calcium lanthanum telluride CaLa6Te8 (I4/mmm), neutral missing La atom (v_La), 30-site supercell by HISS (remark: doubtful) -> density of states within about 0.4 eV of the Fermi energy 0.243 states/eV per atom
Sc4AlN3 (P63/mmc), Ga substituting for Al, 16.7% Ga by BEEF-vdW -> density of states within about 0.4 eV of the Fermi energy 0.262 states/eV per atom
A15 V3Ir (Pm-3n) by GGA-PBEsol -> density of states within about 0.4 eV of the Fermi energy 0.810 states/eV per atom
Ca4GePt4Si3 (R3) by DFT-LDA -> density of states within about 0.4 eV of the Fermi energy 0.289 states/eV per atom